First-principles data

BEEF-vdW predicts that CaHfPb2O6 in F-43m has an average electron effective mass of 0.38 m_e.
rVV10 gives C4H12I6O4Ta2 in P-1 (remark: doubtful) an average electron effective mass of 4.53 m_e.
r2SCAN+D3(BJ) predicts that Cl in C2/m (remark: doubtful) has an average electron effective mass of 0.81 m_e.
LDA (VWN) gives SiSe2 in P-3m1 ((0001) in-plane biaxial strain of +1.5%) an average electron effective mass of 0.31 m_e.
TASK predicts that rocksaline MgWN2 has an average electron effective mass of 0.46 m_e.
mTASK predicts that ordered Sn0.5Si0.5O2 in P321 has an average electron effective mass of 0.85 m_e.
DFT (r2SCAN) gives LaBiIn2O6 in P-6m2 an average electron effective mass of 0.51 m_e.
LAK predicts that oxammite (C2H10N2O5) (under 2 GPa) has an average electron effective mass of 1.55 m_e.
DFT (r2SCAN) predicts that ZrSiC2 in P3m1 ((0001) in-plane biaxial strain of +0.75%) has an average electron effective mass of 0.34 m_e.
DFT (PBEsol) predicts that Ga5P3As2 in C2 (-3% biaxial strain in the (010) plane) has an average electron effective mass of 0.30 m_e.
hybrid DFT (HSE06) gives ordered SrZr0.5Hf0.5O3 in Fm-3m an average electron effective mass of 0.48 m_e.
DFT (LDA) gives Na2H16SO12 in P-1 (+2.25% biaxial strain in the (001) plane, other dimensions held) an average electron effective mass of 0.53 m_e.